DFT results

Formula  Space group  Theory  Enthalpy of formation [eV atom⁻¹]
Ti5C4O  R-3m, #166  r2SCAN  -1.37
ordered Mg0.5Cd0.5S  P-4m2, #115  r2SCAN  -1.22
BaSrAg2As2  P-3m1, #164  r2SCAN+rVV10  -0.94
NaPr2OsO6  P2_1/c, #14  r2SCAN  -2.58